First-principles data

revTPSS run on GeSb2S4 (I-4m2) (remark: doubtful: it includes the strain energy of another functional's geometry) finished: formation energy = -0.17 eV/atom
r²SCAN run on calcium hafnium titanium oxide (Ca2HfTiO6) (I4/m), +1.6% strain applied along the [100] axis finished: energy difference ΔE with respect to the unstrained lattice = 2.001 meV atom⁻¹, σ_uniaxial (tensile > 0) = 3.547 GPa